Simulation summary

At the rev-vdW-DF2//r2SCAN+rVV10 level, the reaction Sc* + 3 F* + 2 SiI4(g) → Sc vacancy + ScFI2(g) + 2 SiFI3(g) at a top Sc atom (originally bonded to 6 F) on six-coordinated surface site of ScF3(100) (simulation cell with a 1.62 nm² cross-section parallel to the surface) (remark: r2SCAN+rVV10 missed its lab check on which materials etch; includes a rearrangement of the surface; the vacancy's form may be peculiar to r2SCAN+rVV10) shows an overall reaction energy per atom removed of 3.87 eV.

According to ωB97M-V//r2SCAN+rVV10, the reaction Li* + F* + SiBr4(g) → Li vacancy + LiBr(g) + SiFBr3(g) at a top Li atom (originally bonded to 5 F) on LiF(100) (1.18 nm² cell) (remark: r2SCAN+rVV10 missed its lab check on which materials etch) has an overall reaction energy per atom removed of 3.03 eV.

According to rev-vdW-DF2//r2SCAN+rVV10, the reaction In* + 3 F* + 3 CH3OH(g) → In vacancy + In(OCH3)3(g) + 3 HF(g) at a top In atom (originally bonded to 6 F) on InF3 (01-12) (simulation cell with a 1.17 nm² cross-section parallel to the surface) (remark: r2SCAN+rVV10 missed its lab check on which materials etch) has an overall reaction energy per atom removed of 5.23 eV.

At the r2SCAN+rVV10 level, the etch reaction AlF3(s) + 3 Hhfac(g) → Al(hfac)3(g) + 3 HF(g) of AlF3 (bulk) in R-3c shows an overall reaction energy per atom removed of 1.88 eV.

According to ωB97M-V//r2SCAN+rVV10, the etch reaction SnF4(s) + PMe3(g) → SnF4(PMe3)(g) of SnF4 (bulk) in I4/mmm (remark: only r2SCAN+rVV10 has a lab check's verdict) has an overall reaction energy per atom removed of 0.55 eV.

At the HSE06-D3(BJ)//r2SCAN+rVV10 level, the reaction Zn* + 2 F* + 2 SiCl4(g) → ZnCl2(g) + 2 SiFCl3(g) at the added Zn atom (originally bonded to 5 F) on ZnF2(110) with an extra ZnF2 formula unit (simulation cell with a 1.65 nm² cross-section parallel to the surface) (remark: r2SCAN+rVV10 missed its lab check on which materials etch) shows an overall reaction energy per atom removed of -0.16 eV.

According to rev-vdW-DF2//r2SCAN+rVV10, the reaction Pb* + 2 F* + CH3OH(g) → Pb vacancy + PbF(OCH3)(g) + HF(g) at a top Pb atom (originally bonded to 7 F) on beta-PbF2 (111) (simulation cell with a 1.35 nm² cross-section parallel to the surface) (remark: r2SCAN+rVV10 missed its lab check on which materials etch; the vacancy's form may be peculiar to r2SCAN+rVV10) has an overall reaction energy per atom removed of 3.71 eV.

At the RPBE//r2SCAN+rVV10 level, the reaction In* + 3 H(Me2amd)(g) → In vacancy holding 3 H + In(Me2amd)3(g) (Me2amd = N,N'-dimethylacetamidinate) at a top In atom (originally bonded to 5 O) on (111)-oriented bixbyite In2O3 with a clean surface (simulation cell with a 1.78 nm² cross-section parallel to the surface) (remark: r2SCAN+rVV10 missed its lab check on which materials etch) shows an overall reaction energy per atom removed of 0.35 eV.

According to RPBE//r2SCAN+rVV10, the reaction Hf* + 4 F* + 2 Hdmae(g) → Hf vacancy + HfF2(dmae)2(g) + 2 HF(g) (dmae = 2-dimethylaminoethoxide) at a top Hf atom (originally bonded to already come out onto the surface, 6.3 Å from its site, and has 6 F) on F-covered monoclinic HfO2(-111), 18.3 F atoms/nm² (rebuilt surface structure, A_cell = 1.31 nm²) (remark: r2SCAN+rVV10 missed its lab check on which materials etch; the last uptake includes an O atom's return to its site; the surface has many rebuilt forms, and lower ones may exist; the surface is metastable, as it has a lower form) has an overall reaction energy per atom removed of 1.73 eV.

At the HSE06-D3(BJ)//r2SCAN+rVV10 level, the reaction Al* + 3 F* + H2(g) → Al vacancy + AlHF2(g) + HF(g) at a top Al atom (originally bonded to 3 O and 3 F) on fluorinated α-Al2O3(0001) with 15.3 F/nm² (simulation cell with a 1.37 nm² cross-section parallel to the surface) (remark: r2SCAN+rVV10 missed its lab check on which materials etch) shows an overall reaction energy per atom removed of 6.05 eV.

At the ωB97M-V//r2SCAN+rVV10 level, the etch reaction GaF3(s) + 3 HI(g) → GaI3(g) + 3 HF(g) of bulk GaF3 in R-3c (remark: only r2SCAN+rVV10 has a lab check's verdict) shows an overall reaction energy per atom removed of 1.03 eV.

According to HSE06-D3(BJ)//r2SCAN+rVV10, the reaction Ti* + 4 F* + 4 CH4(g) → Ti vacancy + Ti(CH3)4(g) + 4 HF(g) at a top Ti atom (originally bonded to 4 O and 2 F) on fluorinated anatase TiO2(101) with an F coverage of 10.3 nm⁻² (simulation cell with a 1.16 nm² cross-section parallel to the surface) (remark: r2SCAN+rVV10 missed its lab check on which materials etch) has an overall reaction energy per atom removed of 12.46 eV.

At the rev-vdW-DF2//r2SCAN+rVV10 level, the etch reaction MgO(s) + 2 CH3COOH(g) → Mg(CH3COO)2(g) + H2O(g) of MgO (bulk) in Fm-3m (remark: only r2SCAN+rVV10 has a lab check's verdict) shows an overall reaction energy per atom removed of 0.81 eV.

At the ωB97M-V//r2SCAN+rVV10 level, the reaction Hf* + 4 F* + 4 Hacac(g) → Hf vacancy + Hf(acac)4(g) + 4 HF(g) at a top Hf atom (originally bonded to 6 F) on a-HfF4 (simulation cell with a 1.39 nm² cross-section parallel to the surface) (remark: r2SCAN+rVV10 missed its lab check on which materials etch; one site of one small amorphous model) shows an overall reaction energy per atom removed of 2.61 eV.

According to ωB97M-V//r2SCAN+rVV10, the etch reaction BaF2(s) + Hacac(g) → BaF(acac)(g) + HF(g) of BaF2 (bulk) in Fm-3m (remark: only r2SCAN+rVV10 has a lab check's verdict) has an overall reaction energy per atom removed of 3.77 eV.

At the ωB97M-V//r2SCAN+rVV10 level, the etch reaction CuCl(s) + NH3(g) → Cu(NH2)(g) + HCl(g) of CuCl (bulk) in F-43m (remark: only r2SCAN+rVV10 has a lab check's verdict) shows an overall reaction energy per atom removed of 3.86 eV.

At the RPBE//r2SCAN+rVV10 level, the etch reaction CuCl2(s) + 2 H2(g) → CuH2(g) + 2 HCl(g) of CuCl2 (bulk) in C2/m (remark: only r2SCAN+rVV10 has a lab check's verdict) shows an overall reaction energy per atom removed of 2.78 eV.

According to RPBE//r2SCAN+rVV10, the reaction Zn* + 2 F* + SiI4(g) → Zn vacancy + ZnFI(g) + SiFI3(g) at a top Zn atom (originally bonded to 4 F and 1 O) on fluorinated wurtzite ZnO(10-10), with 11.9 F per nm² (1.34 nm² cell) (remark: r2SCAN+rVV10 missed its lab check on which materials etch; the surface is metastable, as it has a lower form) has an overall reaction energy per atom removed of 0.03 eV.

According to HSE06-D3(BJ)//r2SCAN+rVV10, the etch reaction ZrF4(s) + THF(g) → ZrF4(THF)(g) of bulk ZrF4 in C2/c (remark: only r2SCAN+rVV10 has a lab check's verdict) has an overall reaction energy per atom removed of 1.36 eV.

According to HSE06-D3(BJ)//r2SCAN+rVV10, the reaction Sn* + 4 F* + 3 Hacac(g) → Sn vacancy + SnF(acac)3(g) + 3 HF(g) at a top Sn atom (originally bonded to 5 O and 1 F) on fluorinated (110) surface of rutile SnO2 bearing 9.3 F atoms per nm² (simulation cell with a 1.29 nm² cross-section parallel to the surface) (remark: r2SCAN+rVV10 missed its lab check on which materials etch; sensitive to the slab's thickness) has an overall reaction energy per atom removed of 5.55 eV.

According to r2SCAN+rVV10, the reaction Zr* + 4 F* + 2 CH4(g) → ZrF2(CH3)2(g) + 2 HF(g) at the added Zr atom (originally bonded to 6 F) on β-ZrF4(100) with one additional formula unit of ZrF4 (simulation cell with a 1.54 nm² cross-section parallel to the surface) (remark: this method missed its lab check on which materials etch) has an overall reaction energy per atom removed of 6.91 eV.

According to HSE06-D3(BJ)//r2SCAN+rVV10, the reaction Zr* + 4 F* + 3 C2H6(g) → Zr vacancy + ZrF(C2H5)3(g) + 3 HF(g) at a top Zr atom (originally bonded to already come out onto the surface, 6.4 Å from its site, and has 6 F) on fluorinated monoclinic ZrO2(-111), with 18.0 F per nm² (in a rebuilt form of the surface, 1.33 nm² cell) (remark: r2SCAN+rVV10 missed its lab check on which materials etch; the surface has many rebuilt forms, and lower ones may exist; the surface is metastable, as it has a lower form) has an overall reaction energy per atom removed of 9.74 eV.

At the HSE06-D3(BJ)//r2SCAN+rVV10 level, the etch reaction FeCl2(s) + PMe3(g) → FeCl2(PMe3)(g) of FeCl2 (bulk) in C2/m (remark: only r2SCAN+rVV10 has a lab check's verdict) shows an overall reaction energy per atom removed of 0.84 eV.

At the rev-vdW-DF2//r2SCAN+rVV10 level, the reaction La* + 3 F* + DME(g) → La vacancy + LaF3(DME)(g) (DME = 1,2-dimethoxyethane) at a top La atom (originally bonded to 9 F) on LaF3 (0001) (simulation cell with a 1.33 nm² cross-section parallel to the surface) (remark: not checked against measurements) shows an overall reaction energy per atom removed of 3.94 eV.

According to rev-vdW-DF2//r2SCAN+rVV10, the etch reaction MgF2(s) + 2 Hacac(g) → Mg(acac)2(g) + 2 HF(g) of MgF2 (bulk) in P42/mnm (remark: only r2SCAN+rVV10 has a lab check's verdict) has an overall reaction energy per atom removed of 2.48 eV.

At the rev-vdW-DF2//r2SCAN+rVV10 level, the etch reaction NiCl2(s) + 2 CF3COOH(g) → Ni(CF3COO)2(g) + 2 HCl(g) of NiCl2 (bulk) in R-3m (remark: only r2SCAN+rVV10 has a lab check's verdict; another spin state is close in energy) shows an overall reaction energy per atom removed of 2.71 eV.

According to ωB97M-V//r2SCAN+rVV10, the reaction Ag* + Cl* + NH3(g) → Ag vacancy + AgCl(NH3)(g) at a top Ag atom (originally bonded to 4 Cl) on AgCl (100) (simulation cell with a 1.81 nm² cross-section parallel to the surface) (remark: not checked against measurements; the whole slab distorted, so it may not be the real surface) has an overall reaction energy per atom removed of 1.84 eV.

At the HSE06-D3(BJ)//r2SCAN+rVV10 level, the reaction Zr* + 4 F* + SiCl4(g) → Zr vacancy + ZrF3Cl(g) + SiFCl3(g) at a top Zr atom (originally bonded to already come out onto the surface, 6.4 Å from its site, and has 6 F) on fluorinated monoclinic ZrO2(-111), with 18.0 F per nm² (in a rebuilt form of the surface, 1.33 nm² cell) (remark: r2SCAN+rVV10 missed its lab check on which materials etch; the surface has many rebuilt forms, and lower ones may exist; the surface is metastable, as it has a lower form) shows an overall reaction energy per atom removed of 2.17 eV.

According to HSE06-D3(BJ)//r2SCAN+rVV10, the reaction Cd* + 2 F* + 2 Hhfac(g) → Cd vacancy + Cd(hfac)2(g) + 2 HF(g) at a top Cd atom (originally bonded to 7 F) on CdF2(111) (1.50 nm² cell) (remark: r2SCAN+rVV10 missed its lab check on which materials etch) has an overall reaction energy per atom removed of 3.05 eV.

At the ωB97M-V//r2SCAN+rVV10 level, the reaction Y* + 3 F* + Hhfac(g) → Y vacancy + YF2(hfac)(g) + HF(g) at a top Y atom (originally bonded to 8 F) on YF3(010) (1.66 nm² cell) (remark: r2SCAN+rVV10 missed its lab check on which materials etch) shows an overall reaction energy per atom removed of 5.82 eV.

At the ωB97M-V//r2SCAN+rVV10 level, the etch reaction ZnCl2(s) + 2 HCOOH(g) → Zn(HCOO)2(g) + 2 HCl(g) of ZnCl2 (bulk) in Pna21 (remark: only r2SCAN+rVV10 has a lab check's verdict) shows an overall reaction energy per atom removed of 2.41 eV.

According to RPBE//r2SCAN+rVV10, the etch reaction SrF2(s) + 2 CH4(g) → Sr(CH3)2(g) + 2 HF(g) of SrF2 (bulk) in Fm-3m (remark: only r2SCAN+rVV10 has a lab check's verdict) has an overall reaction energy per atom removed of 8.69 eV.